crystal  symmetry  system  theory  remark  result  experiment
Li2CaAg2As2  #166  neutral missing Ag atom, supercell of 28 atoms  r²SCAN  -  mean outward relaxation of the nearest neighbours around the defect -0.203 Å; largest displacement magnitude among host-lattice atoms 0.366 Å  -
bridgmanite (MgSiO3)  #62  As-for-Mg substitution, on 1 of 8 sublattice sites  GGA-PBEsol  -  energy of substitution 7.43 eV  -
MnSnSb2O8  #65  (010) facet, slab thickness = 6.8 Å  HSE  not the ground state; doubtful: it includes the strain energy of another functional's geometry  E_surf 0.46 J/m²  -
TiV2Ir  #216  Nb-for-vanadium substitution (next to 4 Ti and 4 V), on 1 of 16 sublattice sites  HSE  -  DOS near E_F (about ±0.4 eV) 0.679 states/eV per atom  -
Ta2V2C3  #12  (001) facet, slab thickness = 10.0 Å  r2SCAN+SOC  -  DOS near E_F (about ±0.2 eV) 0.491 states/eV per atom  -
Ir3Ni5  Cmmm  -  GGA-PBEsol  -  DOS near E_F (about ±0.4 eV) 1.529 states/eV per atom  -
Mg2CuTeO6  #1  neutral missing O atom (site 6 of 6), supercell of 30 atoms  HSE  -  theoretical electronic gap between occupied and empty levels 2.161 eV; net spin magnetization integrated over the cell 3 μ_B; maximum spin magnetic moment on a single atom 0.784 μ_B  -
Ti3NbGe5Si3  #3  Bi-for-Ge substitution (next to 4 Ge, 1 Nb, 5 Si and 4 Ti), on 1 of 15 sublattice sites  r2SCAN+SOC  -  DOS near E_F (about ±0.4 eV) 0.313 states/eV per atom  -
Bi3Sb2Te2  #12  (100) facet, slab thickness = 7.2 Å  r²SCAN  -  DOS near E_F (about ±0.2 eV) 0.564 states/eV per atom  -
TiRhAl5  #123  neutral missing Ti atom, supercell size: 28 atoms, reference: pure elements  rVV10  doubtful: it includes the strain energy of another functional's geometry  defect formation enthalpy ΔH_f 1.24 eV  -
InAl2B2As5  #8  (010) facet, slab thickness = 3.8 Å  HSE  -  conduction band minimum below the vacuum level 3.85 eV  -
Ni2AuSn2  P3m1  (11-20) surface, 6.4 Å film  HSE  doubtful: it includes the strain energy of another functional's geometry  E_surf 1.09 J/m²  -
CuAg3Zn2Si2S8  #5  -  HSE  -  volume 20.3 Å3/atom  -
PbZrO3  #161  -  r²SCAN  doubtful: two programs disagree under PBEsol  compression modulus 93 GPa  PbZrO3 (orthorhombic perovskite, Pbam): bulk modulus 154 GPa
CuAgAu2Ga4O8  #12  -  PBE0+SOC  -  volume 11.8 Å3/atom  -
Ir10CoAu  #12  -  r²SCAN  -  volumetric mass density 21.14 g/cm^3; mean NN distance 2.676 Å; unit cell dimension a 7.704 Å; b-axis lattice constant 7.689 Å; unit-cell edge length c 6.088 Å; lattice parameter β (conventional cell) 108.4 deg  -
Ag2Ga2Se3Te  #5  S-for-Se substitution (site 1 of 2), on 1 of 12 sublattice sites  DD-RSH-CAM  -  theoretical largest eigenvalue gap in the neighborhood of the Fermi level 1.677 eV; theoretical electronic gap between occupied and empty levels 1.677 eV  -
ZrOTe  #129  -  r2SCAN+D3(BJ)  -  unit cell dimension a 3.644 Å; unit-cell edge length c 8.961 Å  -
Fe3Si  #194  (0001) facet, slab thickness = 6.1 Å  r²SCAN  doubtful  work function 4.77 eV  -
Sr2HfSnO6  #14  -  r²SCAN  -  theoretical largest eigenvalue gap in the neighborhood of the Fermi level 4.991 eV; theoretical electronic gap between occupied and empty levels 4.991 eV  -
PdZn7  #225  Al-for-Zn substitution (next to 12 Zn), on 1 of 28 sublattice sites  r2SCAN+SOC  doubtful: it includes the strain energy of another functional's geometry  energy of substitution 0.22 eV  -
CuGeNO  #26  (110) facet, slab thickness = 8.4 Å  r²SCAN  -  mean NN distance 1.799 Å; slab thickness d between the centres of the outermost atoms 6.593 Å; shortest nearest-neighbor distance 1.757 Å  -
Ta3Ni2  I4/mmm  neutral Ta vacancy (13-fold site), 25-atom cell  r²SCAN  -  DOS near E_F (about ±0.4 eV) 0.827 states/eV per atom  -
TiCrAl6  P4/mmm  neutral Ti vacancy, 32-atom cell, from the pure elements  HSE  doubtful: it includes the strain energy of another functional's geometry  defect formation enthalpy ΔH_f 2.59 eV  -